Calculated properties

[MACE-MPA-0 (machine-learned potential)] Hf2CrMn3 in R-3m: formation enthalpy = -0.3 eV per atom
[N12] MnMg3Se4 in P-42m (remark: doubtful: it includes the strain energy of another functional's geometry): formation enthalpy = -0.8 eV per atom